Calculated properties

Crystal, System, Method, Remark, Result
bare Ru(0001), "surface Ru atom (bonded to 9 Ru, and to Cl and W of the adsorbate; 0.1 Å above the adsorbate-free surface's top heavy atom; one of 2 alike) beside the adsorbed product of the step WCl4* → WCl3* + Cl* (earlier: WCl5 dissociates at its bond to Cl), coverage 0.99 per nm²", PBEsol ΔSCF on r2SCAN+rVV10 geometries, "its lab check passed, but had no case like this; the product may have lower forms", "E_B(Ru 3d5/2) (E_F = 0, calibrated to one experimental line) 279.73 eV; Ru 3d5/2 relative binding energy (substrate line set to zero) -0.26 eV"
pristine RuAl(110), "surface Ru atom (bonded to 6 Al and 4 Ru, and to C of the adsorbate; 0.1 Å above the adsorbate-free surface's top heavy atom; one of 2 alike) beside intact adsorbed RuCp2, coverage 1.00 per nm²", PBEsol ΔSCF on r2SCAN+rVV10 geometries, "its lab check passed, but had no case like this; its calibration, in a metal, may not carry over; at best metastable, as a reacted form is lower", "E_B(Ru 3d5/2) (E_F = 0, calibrated to one experimental line) 278.68 eV"